Computed values

| Formula | Case | Method | Remark | net Bader charge of the phosphorus atom under attack [e] | Bader charge on the leaving O atom [e] |
|---|---|---|---|---|---|
| BPSG with an atomic ratio B:P:Si = 3:2:14 (modeled as Si28B6P4O75) | reaction P-O + HBr → P-Br + H-O of one molecule with one P-O bond, at one 1.56 Å bond picked as typical, with the attacked P bonded to 4 O, and the leaving O to 1 P and 1 Si at an angle of 138° to the bond, before the molecule comes | r2SCAN+rVV10 | the glass is a bond-switching model | 3.77 | -1.59 |